{"compound": "Co2ZrY", "space_group": "P4/mmm, No. 123", "method": "HSE12s", "net magnetization [Bohr magnetons per atom]": 0.42}
{"compound": "Al2Cr", "space_group": "I4_1/amd, No. 141", "method": "r2SCAN", "net magnetization [Bohr magnetons per atom]": 0.93}
{"compound": "Fe2Co3Pt2", "space_group": "C2/m", "method": "HISS", "net magnetization [Bohr magnetons per atom]": 1.96}
{"compound": "Co6TiSi6", "space_group": "P6/mmm, No. 191", "system": "(10-11) facet, 3.6 Å thick", "method": "HSE06", "net magnetization [Bohr magnetons per atom]": 0.77}
{"compound": "TbNi2P2", "space_group": "I4/mmm", "system": "(100) surface, 3.8 Å film", "method": "PBEsol", "net magnetization [Bohr magnetons per atom]": 1.18}
{"compound": "TiMn2S4", "space_group": "Cm, No. 8", "system": "(010) facet, 8.0 Å thick", "method": "HSE12", "net magnetization [Bohr magnetons per atom]": 1.14}
{"compound": "Cu2NiCoMoNb3", "space_group": "Pmm2, No. 25", "method": "HSE06", "net magnetization [Bohr magnetons per atom]": 0.02}
{"compound": "Ni3MnSc2", "space_group": "P6_3/mmc, No. 194", "method": "LDA", "net magnetization [Bohr magnetons per atom]": 0.42}